DFT results

Within DFT-HSE06, Hf on C's site in Si2CN4 [Aea2] (remark: this charge state isn't settled) is found to have a distance from the Hf atom to its nearest neighbour, N (charge +1) of 1.85 Å, a displacement of the Hf atom from the lattice site (charge +1) of 1.98 Å, a distance from the Hf atom to its nearest neighbour, N (charge 0) of 1.87 Å, a displacement of the Hf atom from the lattice site (charge 0) of 1.47 Å, a distance from the Hf atom to its nearest neighbour, N (charge -2) of 1.90 Å and a displacement of the Hf atom from the lattice site (charge -2) of 1.77 Å.